At the HSE06@PBE level, a nanosheet of GeS₂ (P4₂/nmc) (number of layers: 4) shows a theoretical direct gap E_g,dir of 2.398 eV.
At the DFT-PBE level, the (010) facet of PbSnTe₂ (C2/m) (slab thickness = 11.5 Å) (remark: doubtful: the gap is so narrow that the bands may be crossed or inverted) shows a theoretical direct gap E_g,dir of 0.223 eV.
According to DFT (r2SCAN), Al4PAs3 (Cm) has a theoretical direct gap E_g,dir of 2.184 eV.
According to DFT-PBEsol, a nanosheet of Ge₃H (outermost H replaced by Br) has a theoretical direct gap E_g,dir of 0.199 eV.
According to DFT-PBEsol, the (010) facet of Hg₂ZnTe₃ (Imm2) (slab thickness = 6.9 Å) has a theoretical direct gap E_g,dir of 1.013 eV.
According to HSE06@PBE, GaAlN₂ (Cm) has a theoretical direct gap E_g,dir of 4.036 eV.
At the HSE06@PBE level, the (100) surface of SrCl2 (Pnnm) (13.2 Å film) shows a theoretical direct gap E_g,dir of 6.385 eV. Measurements on bulk SrCl2 (Fm-3m) find a band gap of 7.5 eV.
According to HSEsol, HfO₂ (P2₁2₁2) has a theoretical direct gap E_g,dir of 5.312 eV. When HfO2 (phase not stated) is measured, the smallest direct gap is 5.9 eV.